{"formula": "NH3 adsorbed on the Ir(111) surface with 1.9 preadsorbed EtCp ligands per nm²", "case": "A = 1.61 nm²", "xc": "rev-vdW-DF2", "net Bader charge on the adsorbate [e]": 0.19, "work function change on adsorption [eV]": -0.24, "highest harmonic wavenumber of the adsorbate [cm-1]": 3419}
{"formula": "HfF4 adsorbed on Si(100)-(2×1), with one OH and one H on each dimer, and every OH on the same side of the row", "case": "coverage 0.85 per nm², intact", "xc": "r2SCAN+rVV10", "net Bader charge on the adsorbate [e]": -0.12, "vacuum level shift on adsorption [eV]": 0.88}
{"formula": "MoOF2 adsorbed on O-precovered Mo(110) with 10.7 O atoms per nm²", "case": "A = 1.12 nm²", "xc": "rev-vdW-DF2", "remark": "the layer rearranges into a higher form than its reference, and a lower one may exist; an adsorbed state may be short-lived; the layer has a lower arrangement that the search missed", "net Bader charge on the adsorbate [e]": -0.72, "work function change on adsorption [eV]": 0.44, "highest harmonic wavenumber of the adsorbate [cm-1]": 663}
{"formula": "H2 adsorbed on the Ru(0001) surface with 2.5 preadsorbed EtCp ligands per nm²", "case": "A = 1.59 nm²", "xc": "rev-vdW-DF2", "remark": "an adsorbed state may be short-lived; only a state on top of the layer, and a chemisorbed one may have been missed", "net Bader charge on the adsorbate [e]": -0.02, "work function change on adsorption [eV]": 0.00, "highest harmonic wavenumber of the adsorbate [cm-1]": 4192}
{"formula": "N2O adsorbed on bare Co(0001)", "case": "coverage 1.19 per nm², intact", "xc": "r2SCAN+rVV10", "remark": "at best metastable, as a reacted form is lower in r2SCAN+rVV10", "net Bader charge on the adsorbate [e]": -1.28, "work function change on adsorption [eV]": 0.39, "magnitude of the adsorbate's Hirshfeld spin moment [μB]": 0.13}
{"formula": "HCl on an a-SiO2 surface with an OH density of 4.1 nm⁻²", "case": "undissociated, 0.69 molecules/nm²", "xc": "r2SCAN+rVV10", "remark": "one small patch, and a learned potential made the glass; the surface is metastable, as it has a lower form", "net Bader charge on the adsorbate [e]": -0.03, "vacuum level shift on adsorption [eV]": 0.24}
{"formula": "atomic N adsorbed on clean Cu(100)", "case": "adsorbate loading of 0.99 per nm²", "xc": "r2SCAN+rVV10", "net Bader charge on the adsorbate [e]": -1.19, "work function change on adsorption [eV]": 0.04, "magnitude of the adsorbate's Hirshfeld spin moment [μB]": 0.00}
{"formula": "cyclo[CCH(O)CH2CH2CCHCH2CH2] adsorbed on Rh(211)", "xc": "rev-vdW-DF2", "net Bader charge on the adsorbate [e]": -0.80, "work function change on adsorption (one adsorbate per 1.07 nm²) [eV]": -0.82, "highest harmonic wavenumber of the adsorbate [cm-1]": 2965}
{"formula": "tricarbonyl(2,3-dimethylbutadiene)ruthenium adsorbed on diamond(100)-(2×1), with one H on each dimer atom", "case": "undissociated, 0.99 molecules/nm²", "xc": "r2SCAN+rVV10", "net Bader charge on the adsorbate [e]": -0.03, "vacuum level shift on adsorption [eV]": 0.06}
{"formula": "CH2NCH adsorbed on the Al/Co-terminated CoAl(110) surface", "xc": "rev-vdW-DF2", "net Bader charge on the adsorbate [e]": -1.12, "work function change on adsorption (one adsorbate per 0.91 nm²) [eV]": -0.58, "highest harmonic wavenumber of the adsorbate [cm-1]": 3073}
{"formula": "TiCl4 on an aminated monoclinic HfO2(001) slab with 3.8 bridging NH2 and 3.8 bridging OH per nm²", "case": "undissociated, 0.95 molecules/nm²", "xc": "r2SCAN+rVV10", "remark": "the surface is metastable, as it has a lower form", "net Bader charge on the adsorbate [e]": -0.20, "vacuum level shift on adsorption [eV]": 1.08}
{"formula": "InCl3 adsorbed on a clean amorphous InGaZnO4 surface", "case": "undissociated, 0.86 molecules/nm²", "xc": "r2SCAN+rVV10", "remark": "one small patch, and a learned potential made the glass", "net Bader charge on the adsorbate [e]": 0.01, "vacuum level shift on adsorption [eV]": 0.32}
{"formula": "SiH4 adsorbed on bare C54-TiSi2(001)", "case": "coverage 0.64 per nm², intact", "xc": "r2SCAN+rVV10", "remark": "the thin slab distorts; the surface is metastable, as it has a lower form", "net Bader charge on the adsorbate [e]": -0.67, "work function change on adsorption [eV]": 0.33}
{"formula": "acetic acid adsorbed on bare TiN(111), ending in Ti", "case": "coverage 1.08 per nm², intact", "xc": "r2SCAN+rVV10", "remark": "the slab's magnetism is unchecked; the slab's magnetism is probably much exaggerated; at best metastable, as a reacted form is lower in r2SCAN+rVV10", "net Bader charge on the adsorbate [e]": -1.30, "work function change on adsorption [eV]": -0.90, "magnitude of the adsorbate's Hirshfeld spin moment [μB]": 0.07}
{"formula": "BuSH adsorbed on bare Ge(100), with buckled dimers (p(2×2))", "case": "undissociated, 0.78 molecules/nm²", "xc": "r2SCAN+rVV10", "net Bader charge on the adsorbate [e]": 0.13, "vacuum level shift on adsorption [eV]": -0.70}
{"formula": "cyclo[C(CH2CH3)(SiCl)CHCHCHCH] on the Si termination of IrSi(011) (axis setting b < a < c)", "xc": "rev-vdW-DF2", "net Bader charge on the adsorbate [e]": -0.60, "work function change on adsorption (one adsorbate per 1.57 nm²) [eV]": -0.45, "highest harmonic wavenumber of the adsorbate [cm-1]": 3106}
{"formula": "atomic H adsorbed on hydroxylated α-Al2O3(0001), with 15.3 bridging OH per nm²", "case": "coverage 0.73 per nm²", "xc": "r2SCAN+rVV10", "net Bader charge on the adsorbate [e]": -0.06, "vacuum level shift on adsorption [eV]": 0.17, "magnitude of the adsorbate's Hirshfeld spin moment [μB]": 0.73}
{"formula": "CH4 on Al/Ni-terminated NiAl(110) with 8.5 preadsorbed CH3 per nm²", "case": "A = 0.94 nm²", "xc": "rev-vdW-DF2", "net Bader charge on the adsorbate [e]": -0.01, "work function change on adsorption [eV]": -0.04, "highest harmonic wavenumber of the adsorbate [cm-1]": 3059}
{"formula": "NH surface species on a NbSi2(10-12) slab with silicon termination", "xc": "rev-vdW-DF2", "remark": "the surface itself rearranges", "net Bader charge on the adsorbate [e]": -1.26, "work function change on adsorption (one adsorbate per 1.53 nm²) [eV]": -0.17, "highest harmonic wavenumber of the adsorbate [cm-1]": 3392}
{"formula": "CF2 adsorbed on GaN(0001), with OH on three in four of the top Ga atoms and H2O on the rest", "case": "coverage 0.95 per nm², intact", "xc": "r2SCAN+rVV10", "remark": "the slab has an unscreened polarization field; the surface is metastable, as it has a lower form; at best metastable, as a reacted form is lower in r2SCAN+rVV10", "net Bader charge on the adsorbate [e]": -0.16, "vacuum level shift on adsorption [eV]": 0.54}
{"formula": "CH2CHCHC adsorbed on the Co/Si-terminated CoSi(100) surface", "xc": "rev-vdW-DF2", "net Bader charge on the adsorbate [e]": -1.55, "work function change on adsorption (one adsorbate per 1.17 nm²) [eV]": -0.36, "highest harmonic wavenumber of the adsorbate [cm-1]": 3115}
{"formula": "CHCHCCH adsorbed on Ni/Si-terminated NiSi(010) (axes b < a < c)", "xc": "rev-vdW-DF2", "net Bader charge on the adsorbate [e]": -2.07, "work function change on adsorption (one adsorbate per 1.16 nm²) [eV]": -0.43, "highest harmonic wavenumber of the adsorbate [cm-1]": 3038}